{"compound": "BaSrHf₃Se₈", "space_group": "Cm", "method": "PBEsol", "V/N [Å³ per atom]": 28.9}
{"compound": "Mg₃CdZn₄Te₈", "space_group": "P3m1", "method": "DD-r2SCANH", "calculated VBM–CBM gap [eV]": 2.37}